Calculated properties

DFT-PBE run on AgAs2 in I4/mmm, tetragonal finished: density = 6.671 g cm⁻³, average distance from each atom to its closest neighbor = 2.827 Å, cell length a = 4.013 Å, c = 7.966 Å, shortest Ag–X distance (X any atom) = 2.827 Å
DFT-PBEsol run on HfZrTi2O8 in I-4m2 finished: density = 5.636 g cm⁻³, average distance from each atom to its closest neighbor = 1.847 Å, cell length a = 6.770 Å, c = 6.344 Å, average nearest-neighbor distance at the 4-coordinate Ti site = 1.796 Å
DFT-PBEsol run on MgAl2HfO6 in P4/mmm, tetragonal finished: density = 6.207 g cm⁻³, average distance from each atom to its closest neighbor = 1.947 Å, cell length a = 3.592 Å, c = 7.313 Å, average nearest-neighbor distance at the 12-coordinate Mg site = 2.657 Å
DFT (r2SCAN) run on KYSn2O6 in Fm-3m finished: density = 5.866 g cm⁻³, average distance from each atom to its closest neighbor = 2.180 Å, cell length a = 8.054 Å, shortest Sn–X distance (X any atom) = 2.014 Å
rev-vdW-DF2 run on SnS in Pmn21 finished: density = 5.056 g cm⁻³, average distance from each atom to its closest neighbor = 2.781 Å, cell length a = 4.112 Å, length of lattice vector b = 5.846 Å, c = 4.121 Å, average nearest-neighbor distance at the 3-coordinate S site = 2.838 Å [experiment: SnS (herzenbergite, GeS type, Pnma): density = 5.197 g/cm³ (298 K, X-ray diffraction)]
DFT-PBEsol run on cubic perovskite BaZrO3 (remark: doubtful) finished: density = 6.277 g cm⁻³ [experiment: density = 6.26 g/cm³ (pycnometry)]
DFT (r2SCAN) run on Hg5S3SeTe in Imm2, orthorhombic finished: density = 7.580 g cm⁻³, average distance from each atom to its closest neighbor = 2.629 Å, cell length a = 4.351 Å, length of lattice vector b = 4.351 Å, c = 30.22 Å, average nearest-neighbor distance at the 4-coordinate Hg site = 2.651 Å
DFT-PBEsol run on In4CN3 in Pm-3m, cubic finished: density = 8.371 g cm⁻³, average distance from each atom to its closest neighbor = 2.335 Å, cell length a = 4.670 Å, average nearest-neighbor distance at the 6-coordinate In site = 2.335 Å
DFT-PBE run on Na3In2Cl5 in C2/m, monoclinic finished: density = 2.903 g cm⁻³, average distance from each atom to its closest neighbor = 2.870 Å, cell length a = 14.50 Å, length of lattice vector b = 4.178 Å, c = 10.33 Å, lattice parameter β (conventional cell) = 119.6 °
DFT-PBEsol run on CaLu2CrO6 in R-3, rhombohedral finished: density = 7.218 g cm⁻³, average distance from each atom to its closest neighbor = 2.010 Å, cell length a = 5.638 Å, c = 13.49 Å, average nearest-neighbor distance at the 6-coordinate Lu site = 2.247 Å
DFT-PBE run on Pt6ZnIn in P4/mmm, tetragonal finished: density = 17.65 g cm⁻³, average distance from each atom to its closest neighbor = 2.791 Å, cell length a = 5.660 Å, c = 3.967 Å, average nearest-neighbor distance at the 12-coordinate In site = 2.842 Å
DFT-PBE run on Mn3SnC in P-4m2, tetragonal finished: density = 8.083 g cm⁻³, average distance from each atom to its closest neighbor = 2.119 Å, cell length a = 3.951 Å, c = 3.890 Å, average nearest-neighbor distance at the 6-coordinate C site = 1.965 Å